Simulation summary

cubic ZrRu(110)/anosovite-type Ta3N5(001) interface
functional: r2SCAN+rVV10
remark: this method failed a lab check: work of separation
ideal work of separation: 3.00 J/m²

hexagonal Ti(0001)/orthorhombic Ni2Si(100) interface
functional: r2SCAN+rVV10
ideal work of separation: 4.86 J/m²
minimum distance across the interface d_min: 2.31 Å
work function of Ti minus that of Ni2Si: 0.103 eV

orthorhombic Ir3Si4(100)/hexagonal Cr2AlC(0001) interface
functional: r2SCAN+rVV10
ideal work of separation: 4.25 J/m²
minimum distance across the interface d_min: 2.23 Å
work function of Ir3Si4 minus that of Cr2AlC: -0.187 eV

tetragonal Bi2O2Se(101)/rhombohedral TlBiS2(01-12) interface
functional: r2SCAN+rVV10
ideal work of separation: 0.399 J/m²
minimum distance across the interface d_min: 2.48 Å
interfacial dipole: -1.21 eV

tetragonal AlInP2(100) [zincblende (110)]/trigonal SrMg2As2(0001) interface
functional: r2SCAN+rVV10
ideal work of separation: 0.906 J/m²
minimum distance across the interface d_min: 2.47 Å
interfacial dipole: 1.24 eV

I-4 ZnGa2Te4(100) on Fm-3m GeTe(100)
functional: r2SCAN+rVV10
ideal work of separation: 0.300 J/m²
minimum distance across the interface d_min: 2.67 Å
interfacial dipole: 0.950 eV

orthorhombic Mo2C(101)/tetragonal WSi2(101) interface
functional: r2SCAN+rVV10
ideal work of separation: 3.70 J/m²
minimum distance across the interface d_min: 1.95 Å
work function of Mo2C minus that of WSi2: -0.763 eV

face-centered cubic Pt(111)/monoclinic TaSe3(10-1) interface
functional: r2SCAN+rVV10
ideal work of separation: 0.917 J/m²
minimum distance across the interface d_min: 2.37 Å
work function of Pt minus that of TaSe3: 0.531 eV

face-centered cubic Al(110)/orthorhombic ZrTe5(010) interface
functional: r2SCAN+rVV10
ideal work of separation: 0.478 J/m²
minimum distance across the interface d_min: 2.86 Å
work function of Al minus that of ZrTe5: -0.425 eV

tetragonal AcOBr(001)/cubic SrS(100) interface
functional: r2SCAN+rVV10
ideal work of separation: 0.472 J/m²
minimum distance across the interface d_min: 3.06 Å
interfacial dipole: 0.561 eV

cotunnite-type BaH2(011)/TiO2(110) [P42/mnm] interface
functional: r2SCAN+rVV10
ideal work of separation: 1.38 J/m²
minimum distance across the interface d_min: 1.79 Å
interfacial dipole: -1.33 eV

cubic PbSe(110)/γ-Sr2GeSe4(100) interface
functional: r2SCAN+rVV10
ideal work of separation: 0.613 J/m²
minimum distance across the interface d_min: 3.00 Å
interfacial dipole: 0.971 eV